{"compound": "cubic francium astatide", "space_group": "Pm-3m", "method": "r2SCAN", "formation enthalpy [eV atom⁻¹]": -1.76}
{"compound": "hexagonal Sc4GaGeC2", "space_group": "P-6m2", "method": "BEEF-vdW", "remark": "doubtful: it includes the strain energy of another functional's geometry", "formation enthalpy [eV atom⁻¹]": -0.63}
{"compound": "tetragonal AgAl4InSe8", "space_group": "P-42m", "method": "WC", "formation enthalpy [eV atom⁻¹]": -0.71}
{"compound": "monoclinic K2Na2PbO4", "space_group": "C2/m", "method": "SevenNet-l3i5 (machine-learned potential)", "formation enthalpy [eV atom⁻¹]": -1.25}